DFT results

crystal  space group  case  method  remark  result
triclinic ZnInGaSe₃Te  P1  -1.2% strain applied along the [100] axis  DFT (r2SCAN)  -  mean electron mass 0.16 m_e
Li2InGaSe4  I-42m  -  DFT (LDA)  without LO-TO splitting  top optical phonon 414 cm-1
CaIn2PbCl6  R3  -  hybrid DFT (HSE06)  -  energy of formation -1.46 eV/atom
Co6InO8  Fm-3m  -  DFT (r2SCAN)  -  calculated band gap 0.00 eV